Na4H2O2BrCl (space group Pm, #6) was studied in SevenNet-0 (machine-learned potential), where its bulk modulus equals 22 GPa.

ZnCd2Mg2Se5 (space group Imm2, #44) was studied in HSE06, where its formation energy from the elements equals -1.0 eV/atom.

GeSi2C3 (space group P3m1, #156) was studied in B3PW91, where its computed band gap equals 2.9 eV.

Within r2SCAN+D3(BJ), GaHgBr4 (space group P-1, #2) is found to have a V/N of 31 Å³/atom.